Crystal & Symmetry & Functional & Result \\
\hline
Tl2ZrTe3 & P21/m & the study of doping limits (r²SCAN+rVV10, against HSE06's band edges) & upper limit of the Fermi level under n-type doping, measured down from the CBM -0.26 eV; p-type dopability limit above the valence band edge -0.90 eV \\
orthorhombic Sr$_{2}$Si & - & the study of doping limits (r²SCAN+rVV10, against HSE06's band edges) & upper limit of the Fermi level under n-type doping, measured down from the CBM -0.752 eV; p-type dopability limit above the valence band edge -0.08 eV \\
ordered ZnSe$_{0.75}$S$_{0.25}$ & R3m & the study of doping limits (r²SCAN, against HSE06's band edges) & upper limit of the Fermi level under n-type doping, measured down from the CBM -0.095 eV; p-type dopability limit above the valence band edge -0.52 eV \\
ZnCsI$_{3}$ & Cmc2$_{1}$ & the study of doping limits (r²SCAN+rVV10, against HSE06's band edges) & upper limit of the Fermi level under n-type doping, measured down from the CBM 1.40 eV \\
Ge$_{3}$As$_{2}$Te$_{6}$ & R-3m & the study of doping limits (r²SCAN+rVV10, against HSE06's band edges) & upper limit of the Fermi level under n-type doping, measured down from the CBM 0.66 eV; p-type dopability limit above the valence band edge -0.11 eV \\
AgSbTeO$_{6}$ & Imma & the study of doping limits (r²SCAN, against HSE06's band edges) & upper limit of the Fermi level under n-type doping, measured down from the CBM -0.46 eV \\
SnLi$_{8}$O$_{6}$ & R-3 & the study of doping limits (r²SCAN, against HSE06's band edges) & upper limit of the Fermi level under n-type doping, measured down from the CBM 1.95 eV \\
B$_{6}$P & R-3m & the study of doping limits (r²SCAN+rVV10, against HSE06's band edges) & upper limit of the Fermi level under n-type doping, measured down from the CBM 0.06 eV; p-type dopability limit above the valence band edge -0.84 eV \\